| compound | system | method | remark | transition level above valence band of 4H-SiC (+3/+1) [eV] | transition level above valence band of 4H-SiC (+2/+1) [eV] |
|---|---|---|---|---|---|
| O vacancy with added H near the interface of SiO2 on the polar faces of 4H-SiC | depth 0.9 Å in a-SiO2 from interface 1, on Si-face 4H-SiC (0001) | r2SCAN meta-GGA | one site in one model; one charge is only metastable; the passivant doesn't stay bonded at the defect; the same calculation in HSE06 missed its lab check | -0.86 | -2.09 |